Computed values

AlPtTa [F-43m]; r²SCAN; average electron effective mass 0.18 m₀